Computed values

According to RPBE ΔSCF on r2SCAN+rVV10 geometries, an O atom (in ClMoO2; bonded to Mo, and to W of the surface) of reacted MoO2Cl2 (split into ClMoO2 (on W) and Cl (on W)) on W(110), with half a layer of O in threefold hollows (2×1) (coverage 0.88 per nm²) (remark: not checked against measurements; other products may be lower) has a core-level O 1s binding-energy shift (relative to O bonded to Mo in gaseous MoO2Cl2, after adding the adsorbate-free surface's work function) of -2.95 eV.

At the r2SCAN+rVV10 level, the reaction O-GaMe2* + H2O → O-GaMe(OH)* + CH4 (co-reactant's ligand exchange; following O-H* + GaMe3 → O-GaMe2* + CH4; the grafted Ga is bonded to one O and one OH of the surface) on hydroxylated α-Al2O3(0001) surface with 15.3 nm⁻² of bridging OH (lateral cell size 1.37 nm²) shows a highest occupied level of the slab (before the step, relative to vacuum) of -5.84 eV, a lowest unoccupied level of the slab (before the step, relative to vacuum) of -0.81 eV and a change in the cell's outward dipole (at the transition state, from the surface before the step) of -0.22 e Å.

At the PBE0-D3(BJ)/SMD//B3LYP-D4 level, the aqueous-phase H3PO4 attack that cleaves the Ti–O bond of the Ti-silicate model cluster TiF3-OSi(OH)3 (3 additional explicit water molecules, 1 M etchant, pathway in which the metal first binds the incoming group) (remark: this method missed its lab check; the metal has fewer neighbors than in many solids, so may react far more easily than its film; the metal may hold too few waters; ωB97M-V's barriers on metals are below measured ones; forms with a further bridge, which can be much lower, were left out) shows a Gibbs energy barrier at 25 °C (largest rise from the reactants or any minimum reached first) of 46.6 kJ/mol and a log10 of the Eyring rate per bond in s⁻¹ (25 °C, 1 mol/L of etchant) of 4.6.

At the CCSD(T)//ωB97X-D3(BJ) level, gaseous GaMe3(OMe2) (name: (dimethyl ether)trimethylgallium) (remark: not checked against measurements; the ion is at best metastable) shows an anion vertical detachment energy (the anion is in loosely held pieces) of 0.77 eV.

At the PBEsol ΔSCF on r2SCAN geometries level, a F atom occupying an O lattice site in wurtzite BeO (charge -1, atom: O with 3 Be at 1.57 Å, 5.1 Å from the defect) (remark: such values missed their lab check) shows a core-level O 1s binding-energy shift (relative to the perfect crystal) of -1.68 eV.

At the RPBE level, one Co atom adsorbed on the Ag(111) slab with an applied equibiaxial tensile strain of 3% (remark: not checked against measurements) shows a hopping diffusion barrier in the easiest direction of 0.037 eV.

At the r2SCAN+rVV10 level, Br adsorbed on clean Al(100), coverage 12.6 nm⁻² (A = 1.27 nm² per surface cell) (remark: a rebuilt layer, which a real surface needn't reach; this method missed its lab check on level shifts) shows a work function of 5.47 eV and a change in work function from the unmodified surface of 1.05 eV.

According to HSE06-D3(BJ)//r2SCAN+rVV10, the reaction O-Ge(OMe)3* + Te(SiMe3)2 → O-Ge(OMe)2(Te(SiMe3))* + SiMe3(OMe) (ligand swap with a co-reactant; following O-H* + Ge(OMe)4 → O-Ge(OMe)3* + MeOH; the grafted Ge is bonded to one O of the surface) on α-cristobalite SiO2(101) surface with 4.9 single silanol groups/nm² (lateral cell size 1.63 nm²) has a lowest unoccupied level of the slab (after the step, with any gaseous product gone, relative to vacuum) of -1.63 eV.

At the rev-vdW-DF2 level, an adlayer of Cp on Al/Cu-terminated η2-CuAl(001) (axes b < c < a) (lateral cell area: 1.23 nm²) shows a work function (5.7 per nm²) of 4.54 eV and a mean Bader charge per adsorbate (5.7 per nm²) of -0.67 e.

According to DD-PBE0 on HSE06 geometries, the C–Mg complex (C_{O}–Mg_{Zr}) in monoclinic ZrO2 (space group P2_1/c) (charge +1, spin 1/2, on the O site with 3 Zr at a mean 2.09 Å, about C1 symmetry, nucleus: Zr with 7 O at 2.05 to 2.30 Å, 3.0 Å from the atom with the most spin) (remark: this charge is never the stable one; the isotropic part is numerically unsure by about 3 MHz; the isotropic part lacks core polarization) has an isotropic ⁹¹Zr hyperfine coupling a of -25.1 MHz.

At the LAK + defect scattering theory level, the N–vacancy complex (N_{i}–V_{Sc}) in cubic Al2Sc (space group Fd-3m) (in a hole beside the vacant site) (remark: not checked against measurements) shows a residual resistivity in the dilute limit of 45.4 μΩ cm per at.%.

At the RPBE-D3//r2SCAN+rVV10 level, NO on the bare (110) surface of rutile SnO2 (associative (non-dissociative) adsorption at 0.78 nm⁻²) (remark: not checked against measurements; a self-trapped state could be lower; the gap nearly closes, so it's sensitive to the cell and method; depends on the slab's thickness) shows an adsorption energy (negative if bound) of -0.73 eV.

At the RPBE on r2SCAN geometries level, substitutional Pt in hexagonal Hf (space group P6_3/mmc) (remark: not checked against measurements) shows a solution energy (against bulk Pt) of -1.12 eV.

At the PBEsol ΔSCF on r2SCAN geometries level, the La–Cu complex (La_{Hf}–Cu_{i}) in monoclinic HfO2 (space group P2_1/c) (charge 0, atom: O with 1 Cu at 1.96 Å, 2 Hf at 2.11 to 2.12 Å and 1 La at 2.44 Å, 2.0 Å from the defect) (remark: such values missed their lab check) shows a core-level O 1s binding-energy shift (relative to the same site in the perfect crystal) of 0.10 eV and a core-level O 1s binding-energy shift (relative to the mean over O's sites in the perfect crystal) of -0.14 eV.

At the r2SCAN level, a freestanding 0.97-nm-diameter nanowire oriented along the [110] direction of tetragonal Al3Hf (space group I4/mmm) (D0₂₂ structure, 24 atoms per repeat, Al18Hf6) shows a share of the bulk's bonds lost in the ideal cut (bonds of up to 3.33 Å) of 28 % and a share of undercoordinated atoms in the ideal cut of 75 %.

According to RPBE//rev-vdW-DF2, the reaction Ni(dmap)2* → Ni(dmap)* + dmap* on Ni/Si-terminated NiSi(111) precovered with 3.9 CH3 per nm² (1.54 nm² cell, dmap: 1-dimethylamino-2-propoxide) (remark: the barrier may be far too high, as the path may not begin at the reactant's lowest pose; the saddle has no imaginary mode on a rigid slab; the layer rearranges into a higher form than its reference, and a lower one may exist; the clean surface was searched harder than the layer; DFT didn't follow the whole path) has an energy of the transition state less that on the clean surface, both relative to the gas of 4.66 eV.

At the RPBE//rev-vdW-DF2 level, the reaction SiHCl3* → SiCl3* + H* on Si-terminated CoSi2(111) precovered with 1.3 iPr-amd per nm² (1.49 nm² cell, iPr-amd: N,N'-diisopropylacetamidinate) (remark: the clean surface's cell may differ in width) shows an energy of the transition state less that on the clean surface, both relative to the gas of 1.13 eV.

At the HSE06 level, the Ga_As centre near the interface of Al2O3-capped In0.5Ga0.5As(110) (0.7 Å into the In0.5Ga0.5As from interface 1, the upper (110) face of In0.5Ga0.5As against Al2O3, at a site bonded to 1 Al + 2 Ga + 1 In) (remark: one site in one model; includes a wider rearrangement of the stack; this method missed its lab check) shows a vertical level above valence band of In0.5Ga0.5As (charge +1 to 0) of 0.41 eV, a relaxation energy after the vertical transition (charge +1 to 0) of 0.38 eV, a vertical level above valence band of In0.5Ga0.5As (charge 0 to +1) of -0.30 eV, a relaxation energy after the vertical transition (charge 0 to +1) of 0.32 eV and a mass-weighted displacement ΔQ between the charge states (+1/0) of 4.1 amu^½ Å.

According to r2SCAN, a Ga atom (bonded to 4 O; 3.50 Å from the defect) (the lower in shift of 2 such) at an O vacancy holding two H (charge +2; as one H on metal and a hydroxyl; the missing O was bonded to 2 In and 1 Ga; nearest metals Ga at 1.9 Å, In at 2.7 Å, Ga at 3.0 Å, Ga at 3.2 Å and In at 3.4 Å) in amorphous In-Ga mixed oxide with a molar In-to-Ga ratio of 1:2 (remark: not checked against measurements; a learned potential made the glass; without the cell's charged background, about 0.2 eV higher per unit of positive charge; with the core hole its sign may differ) has an initial-state Ga 1s binding-energy shift (relative to its element's mean in the defect-free film) of -0.25 eV and an initial-state Ga 1s binding-energy shift (relative to the same atom without the defect) of 0.20 eV.

According to r2SCAN, a Ga atom (bonded to 5 O; 3.86 Å from the defect) at interstitial H (charge -1; as H on metal; nearest metals Ga at 1.6 Å, Ga at 2.0 Å, Ga at 2.7 Å, Ga at 2.9 Å and Ga at 2.9 Å) in Ga2O3 in the amorphous state (remark: such values missed their lab check; a learned potential made the glass; usually not the lowest form at this charge) has a quadrupole coupling C_Q of ⁷¹Ga of -16.8 MHz and a field-gradient asymmetry η of 0.59.

According to r2SCAN, a Zn atom (bonded to 4 O; 2.86 Å from the defect) at interstitial H (charge -1; as H on metal; nearest metals In at 1.9 Å, In at 2.2 Å, Ga at 2.8 Å, Zn at 2.9 Å and In at 2.9 Å) in amorphous 3:1:1 indium-gallium-zinc oxide (remark: such values missed their lab check; a learned potential made the glass; usually not the lowest form at this charge) has a quadrupole coupling C_Q of ⁶⁷Zn of -16.1 MHz and a field-gradient asymmetry η of 0.83.

According to HSE06 on r2SCAN geometries, an O atom (bonded to 3 Ga; 3.97 Å from the defect) at interstitial H (charge -1; as a hydroxyl; nearest metals Ga at 2.5 Å, Ga at 2.5 Å, Ga at 2.6 Å, Ga at 2.6 Å and Ga at 3.0 Å) in amorphous In-Ga mixed oxide with a molar In-to-Ga ratio of 1:5 (remark: such values missed their lab check; a learned potential made the glass; metals trap two of the electrons, and in HSE06 such forms are almost never as stable as charge +1) has a quadrupole coupling C_Q of ¹⁷O of 6.83 MHz.

According to r2SCAN+rVV10//rev-vdW-DF2, the elementary step CH3CH(CH3)OH* → CH3CH(CH3)O* + H* on F-covered Mo(110) with 10.7 preadsorbed F atoms per nm² (lateral cell area: 1.12 nm²) (remark: the same calculation in rev-vdW-DF2 missed its lab check on clean surfaces' barriers; the layer has a lower arrangement that the search missed; the barrier may be too high, as the path starts above the reactants' lowest state) has an activation barrier from the adsorbed reactant of 0.85 eV and an energy of the transition state less that on the clean surface, both relative to the gas of 0.22 eV.

At the HSE06 level, the Hf–vacancy complex (Hf_{Al}–V_{Al}) in AlN (charge +1, spin 3/2, about Cs symmetry, nucleus: Al with 4 N at 1.85 to 1.89 Å, 3.82 Å from the atom with the most spin, mean of 2 alike) (remark: the ground state is unsure; the isotropic part lacks core polarization) shows a principal ²⁷Al hyperfine value (smallest in size) of -7.70 MHz, a principal ²⁷Al hyperfine value (middle in size) of -9.05 MHz and a principal ²⁷Al hyperfine value (largest in size) of -9.26 MHz.